YHfFe4 (F-43m), neutral Hf vacancy, 24-atom cell, from the pure elements
functional: MACE-MPA-0 (machine-learned potential)
defect formation energy: 1.9 eV

monoclinic Ga2PAs (No. 12)
functional: PBEsol+D3
atomic volume: 22 Å^3/atom

trigonal NbVC (No. 156), neutral vanadium-on-Nb antisite, 27-atom supercell, referenced to the pure elements
functional: PET-MAD-S 1.6 (machine-learned potential)
defect formation energy: 0.1 eV

(001)-oriented anticotunnite sodium sulphide surface, 16.6 Å slab
functional: DFT (PBEsol)
mean nearest-neighbour distance: 2.728 angstrom
distance between the top and bottom atomic planes of the slab: 15.01 angstrom
shortest nearest-neighbor distance: 2.642 angstrom

cubic ZrPdSn (No. 216), P atom occupying a Sn lattice site, 1/8 substitution
functional: r2SCAN meta-GGA
unit cell dimension a: 6.320 angstrom
mean dopant–neighbour distance over the 4 closest atoms: 2.651 angstrom
ΔV/V (per-atom volumes): -1.758 %

ZrO2 (P42/nmc), (100) surface, 5.4 Å film
functional: DFT-LDA
computed VBM–CBM gap: 2.5 eV
experimental value: bulk ZrO2 (tetragonal, P42/nmc): band gap 5.8 eV

trigonal InGa2N3 (No. 156), Cd atom occupying an In lattice site (site 2 of 2), 1/6 substitution
functional: DFT (PBEsol)
energy of substitution: 1.9 eV

ferruccite (sodium fluoroborate), (001) slab, 3.4 Å slab
functional: r2SCAN meta-GGA
VBM depth below vacuum: 9.6 eV

trigonal HfSnS3Se (No. 156), Zr atom occupying a Hf lattice site, 1/4 substitution
functional: r²SCAN+rVV10
computed max. energy gap near E_F: 0.708 eV
computed energy separation between the highest filled and lowest empty states: 0.708 eV

trigonal Ge9Si7 (No. 156), P atom occupying a Si lattice site (site 6 of 7), 1/21 substitution
functional: DFT (PBEsol)
computed energy separation between the highest filled and lowest empty states: 0.000 eV

β-MnO2 (P42/mnm)
functional: DFT (PBEsol)
remark: not the ground state
net magnetic moment μ: 1.0 μB per atom

epsilon-Ti2N (P42/mnm), (001) surface, 6.1 Å film
functional: r2SCAN meta-GGA
mean density of states in a window of roughly ±0.2 eV centred on E_F: 0.943 states/eV per atom

trigonal titanium dioxide (TiO2) (No. 152), F atom occupying an O lattice site, 1/18 substitution
functional: PBE+U
net spin magnetisation per cell: 1 Bohr magnetons
maximum local spin moment: 0.369 Bohr magnetons

monoclinic LaScBr4Cl2 (No. 6)
functional: DFT (PBEsol)
remark: doubtful
harmonic average of the effective mass of holes over crystal directions: 1.647 m_0

trigonal In4TeSe2S (No. 156)
functional: HSE06@PBE
computed max. energy gap near E_F: 0.755 eV
computed energy separation between the highest filled and lowest empty states: 0.755 eV

Cu4InGa3O8 (P2/m), neutral Cu vacancy (site 1 of 2), 32-atom cell, from the pure elements
functional: DFT (PBEsol)
defect formation energy: 1.1 eV